Q: What does HSE06//r²SCAN+rVV10 give for the removal of one surface atom as SiF(g) on Si(111):Cl (one Cl per top Si atom) after 5.2 nm⁻² of the Cl is displaced by F (1.15 nm² cell) (remark: not checked against measurements; an upper bound)?
A: The lowest-energy removal cost among the sites examined, any ligands taken off the surface is 6.07 eV.

Task: estimate the rev-vdW-DF2//r²SCAN+rVV10 result for the removal of one surface atom as GeH(g) on initially bare Si0.5Ge0.5(100), with buckled dimers (p(2×2)), after adsorbing 4.9 HF per nm² (1.23 nm² cell) (remark: not checked against measurements; a rebuilt layer, which a real surface needn't reach; an upper bound; one random arrangement of the alloy).
Answer: lowest-energy removal cost among the sites examined, any ligands taken off the surface 4.46 eV

Task: estimate the rev-vdW-DF2//r²SCAN+rVV10 result for the removal of one surface atom as ZnF2(g) on initially bare wurtzite ZnO(10-10), after adsorbing 1.5 HF per nm² (1.34 nm² cell) (remark: not checked against measurements; an upper bound).
Answer: lowest-energy removal cost among the sites examined, any ligands taken off the surface 3.26 eV

Task: estimate the r²SCAN+rVV10 result for the removal of one surface atom as Cu(g) on Cl/Cu(100) with 15.8 Cl atoms nm⁻² adsorbed on the originally clean surface (1.01 nm² cell) (remark: not checked against measurements; a rebuilt layer, which a real surface needn't reach; an upper bound).
Answer: lowest-energy removal cost among the sites examined, any ligands taken off the surface 3.92 eV

Task: estimate the r²SCAN+rVV10 result for the removal of one surface atom as AlF(g) on F/Al(111) with 21.8 F atoms nm⁻² adsorbed on the originally clean surface (0.83 nm² cell) (remark: not checked against measurements; a rebuilt layer, which a real surface needn't reach; an upper bound).
Answer: lowest-energy removal cost among the sites examined, any ligands taken off the surface 3.66 eV

Task: estimate the RPBE//r²SCAN+rVV10 result for the removal of one surface atom as AlCl3(g) on initially bare amorphous Al2O3 surface after substitution of 2 Cl for each of 5.4 O atoms per nm² (1.11 nm² cell) (remark: not checked against measurements; a rebuilt layer, which a real surface needn't reach; an upper bound; one patch of a glass that a learned potential made).
Answer: lowest-energy removal cost among the sites examined, any ligands taken off the surface 0.00 eV

Task: estimate the HSE06//r²SCAN+rVV10 result for the removal of one surface atom as H2O(g) on surface obtained by adsorbing 7.7 HF per nm² on bare a-InGaZnO4 (1.16 nm² cell) (remark: not checked against measurements; a rebuilt layer, which a real surface needn't reach; an upper bound; one patch of a glass that a learned potential made).
Answer: lowest-energy removal cost among the sites examined, any ligands taken off the surface 0.79 eV

Q: What does rev-vdW-DF2//r²SCAN+rVV10 give for the removal of one surface atom as H2O(g) on surface obtained by adsorbing 5.0 HBr per nm² on bare a-HfO2 (1.20 nm² cell) (remark: not checked against measurements; a rebuilt layer, which a real surface needn't reach; an upper bound; one patch of a glass that a learned potential made)?
A: The lowest-energy removal cost among the sites examined, any ligands taken off the surface is 1.05 eV.

Q: What does RPBE//r²SCAN+rVV10 give for the removal of one surface atom as Mo(g) on Br/Mo(110) with 4.8 Br atoms nm⁻² adsorbed on the originally clean surface (0.84 nm² cell) (remark: not checked against measurements; an upper bound)?
A: The lowest-energy removal cost among the sites examined, any ligands taken off the surface is 6.60 eV.

Task: estimate the rev-vdW-DF2//r²SCAN+rVV10 result for the removal of one surface atom as H2O(g) on HCl/SiO2(0001) (α-quartz, 4.9 molecules nm⁻² adsorbed on the clean siloxane-bridged surface) (1.44 nm² cell) (remark: not checked against measurements; a rebuilt layer, which a real surface needn't reach; an upper bound).
Answer: lowest-energy removal cost among the sites examined, any ligands taken off the surface 0.90 eV